Q: What does PET-MAD-S 1.6 (machine-learned potential) give for trigonal Au2BaCaP2 (No. 164)?
A: The bulk modulus B is 66 GPa.

Q: What does PET-OMat-S (machine-learned potential) give for rhombohedral Be2Cd2S3Te (No. 160)?
A: The bulk modulus B is 58 GPa.

Q: What does PET-OMAD-S (machine-learned potential) give for triclinic AuInTe2 (No. 1)?
A: The bulk modulus B is 26 GPa.

Task: estimate the MACE-MPA-0 (machine-learned potential) result for tetragonal CdO2Rb2 (No. 139).
Answer: bulk modulus B 20 GPa

Task: estimate the GGA-PBEsol result for tetragonal F4LaO4Y3 (No. 107).
Answer: bulk modulus B 128 GPa

Q: What does MACE-MPA-0 (machine-learned potential) give for orthorhombic Al3Co2Fe4Si3 (No. 44)?
A: The bulk modulus B is 254 GPa.

Q: What does MACE-MPA-0 (machine-learned potential) give for rhombohedral NiTa2W3 (No. 166)?
A: The bulk modulus B is 278 GPa.

Q: What does MACE-MPA-0 (machine-learned potential) give for monoclinic AlGa3S2Se4 (No. 8)?
A: The bulk modulus B is 26 GPa.

Q: What does GGA-PBEsol give for orthorhombic NiSn2 (No. 58)?
A: The bulk modulus B is 77 GPa.

Q: What does GGA-PBEsol give for post-perovskite calcium ruthenium trioxide?
A: The bulk modulus B is 178 GPa.

Task: estimate the PET-OMat-S+D3(BJ) (machine-learned potential) result for rhombohedral CuNa5Sb2 (No. 166).
Answer: bulk modulus B 25 GPa

Task: estimate the MACE-MPA-0 (machine-learned potential) result for MgZnCdSe3 (P1).
Answer: bulk modulus B 46 GPa

Task: estimate the GGA-PBEsol result for monoclinic AlLi2S3SeY (No. 6).
Answer: bulk modulus B 54 GPa

Q: What does GGA-PBEsol give for rhombohedral Mn2YZn (No. 160)?
A: The bulk modulus B is 84 GPa.

Task: estimate the GGA-PBEsol result for orthorhombic InN4Sc2Y (No. 47).
Answer: bulk modulus B 191 GPa

Q: What does GGA-PBEsol give for tetragonal AgAlMg2S4 (No. 121)?
A: The bulk modulus B is 65 GPa.

Task: estimate the MACE-MPA-0 (machine-learned potential) result for tetragonal As2Mn2Zr (No. 139) (remark: doubtful: it relaxed to a cell whose proportions differ from the given one's by over 8%).
Answer: bulk modulus B 136 GPa

Q: What does HSE give for rhombohedral Cu2Pt3 (No. 166)?
A: The bulk modulus B is 216 GPa.

Q: What does vdW-DF give for hexagonal CuRbSe (No. 187)?
A: The bulk modulus B is 34 GPa.

Q: What does PET-OMAD-S (machine-learned potential) give for orthorhombic O4PW (No. 38)?
A: The bulk modulus B is 133 GPa.

Task: estimate the MACE-MPA-0 (machine-learned potential) result for trigonal Ba3O9TiZr2 (No. 164).
Answer: bulk modulus B 153 GPa

Q: What does GGA-PBEsol give for rhombohedral AgBa2Br6Rb (No. 146)?
A: The bulk modulus B is 20 GPa.

Q: What does HSE give for trigonal BaCaSn2Zn2 (No. 164)?
A: The bulk modulus B is 40 GPa.

Task: estimate the HSE result for YRu2GeSi (I4mm).
Answer: bulk modulus B 156 GPa